two layers of pseudomorphic W on Ta(110) by RPBE (remark: the added element's arrangement is assumed) -> work function Φ 4.5 eV
rhodium silicide Rh2Si (Pnma, no. 62), (111) surface plane, outer planes as cut: Si/Rh/Rh/Rh at depths of 0.0/0.6/0.8/1.0 Å, axes: 5.5 × 3.9 × 7.4 Å by RPBE//rev-vdW-DF2 (remark: not checked against measurements) -> work function Φ 4.6 eV